{"formula": "NaCuGa2Se4", "sg": "I-4", "xc": "r²SCAN", "average Bader volume of Na [Å3]": 9.6, "average Bader volume of Cu [Å3]": 16.6, "average Bader volume of Ga [Å3]": 15.1, "average Bader volume of Se [Å3]": 34.2}
{"formula": "Nb3WMo2", "sg": "Imma", "xc": "r²SCAN", "plasma energy ħω_p [eV]": 7.62, "RMS Fermi velocity [×10⁵ m/s]": 8.26, "figure of merit ρ0λ [×10⁻¹⁶ Ω m²]": 7.29, "plasma frequency along the direction where it is lowest [eV]": 7.03, "maximum plasma energy ħω_p [eV]": 8.13, "ρλ along the most favorable axis [×10⁻¹⁶ Ω m²]": 6.48}